DFT results

a free-standing (111) film of 5 cation layers cut from polar orthorhombic (Pca21) Hf0.5Zr0.5O2, polar axis c, Hf and Zr in alternate planes, at -3% biaxial strain, with 1 × (OH⁻ added on the positive face and H⁺ added on the negative face) per 43 Å² cell by r2SCAN+rVV10 (remark: the same calculation in HSE06 missed its lab check; sensitive to the arrangement of H; the k-mesh can miss a band edge) -> ionisation energy (from the bulk band edge, polarization's positive face) 6.76 eV, ionisation energy (from the bulk band edge, polarization's negative face) 6.69 eV